The (11-23) surface plane of Sr2PbAs2O8 [R-3m, rhombohedral] was studied in r²SCAN, where its surface energy per unit area equals 0.67 J/m^2.
Within r²SCAN, Al6Ni5 [Immm, orthorhombic] is found to have an elongation of the Wulff shape of 1.02, a degree of flatness of the equilibrium particle shape of 1.01, a Wulff-shape surface energy Σγ_hkl A_hkl/ΣA_hkl of 1.792 J/m^2, a formation energy of a 5 nm nanoparticle of -0.457 eV per atom and a sphericity of the equilibrium crystal shape of 0.93.
Within r²SCAN, interstitial He in rocksalt scandium monocarbide [Fm-3m, cubic] is found to have a change in the cell's net magnetic moment due to a single helium interstitial of 0.00 μB.
Al2HgSe2 [R-3m, rhombohedral] was studied in HSE, where its calculated electronic band gap equals 1.81 eV.